DFT results

| Compound | Symmetry | Case | Method | Remark | ²⁹Si isotropic hf coupling (Axx + Ayy + Azz)/3 [MHz] | Axial spin-dipolar term b of the ²⁹Si A-tensor (A∥ = a_iso + 2b) [MHz] |
|---|---|---|---|---|---|---|
| α-quartz SiO2 | P3221 | interstitial F next to interstitial H, charge +1, spin 1/2, about C1 symmetry, nucleus: Si with 4 O at 1.60 to 1.81 Å and 1 F at 1.63 Å, 1.81 Å from the atom with the most spin | PBEsol on HSE06 geometries | HSE06, which gave the structure, may spread the hole too far; the isotropic part lacks core polarization | 18.2 | -0.91 |
| diamond cubic Si | Fd-3m | Zn on Si's site next to Zn on Si's site, charge -1, spin 1/2, about C2h symmetry, nucleus: Si with 3 Si at 2.33 to 2.36 Å and 1 Zn at 2.38 Å, with the most spin, mean of 4 alike | DD-PBE0 on HSE06 geometries | probably depends on the cell's size; the isotropic part lacks core polarization | -30.6 | -11.6 |
| 4H-SiC | P63mc, hexagonal | complex of a missing Si atom and Ti incorporated on the Si sublattice (v(Si)–Ti(Si)), 4H polytype, charge -2, spin 1, on the hexagonal site of Si and the quasi-cubic site of Si, about Cs symmetry, nucleus: Si with 4 C at 1.83 to 1.91 Å, 1.83 Å from the atom with the most spin, mean of 2 alike, the 2nd highest in isotropic coupling's size of 3 such | PBEsol on HSE06 geometries | the isotropic part lacks core polarization | 9.39 | -0.40 |
| beta-Si3N4 | P63/m, hexagonal | O incorporated on the N sublattice (O(N)), charge -2, spin 1/2, on the N site with 3 Si at a mean 1.74 Å, about C1 symmetry, nucleus: Si with 1 O at 1.65 Å and 3 N at 1.75 to 1.82 Å, with the most spin | r2SCAN on HSE06 geometries | this charge is never the stable one; the isotropic part lacks core polarization | -282 | -26.1 |